compound & system & method & remark & E_seg^FS (substitutional site in bulk Mo → most stable site on either fracture surface, negative = bound) [eV] \\
\hline
Cl at the Σ13 (431) symmetric tilt grain boundary about [-111] in bcc Mo & 1 solute atom per 1.01 nm² & r²SCAN & not checked against measurements & -6.68 \\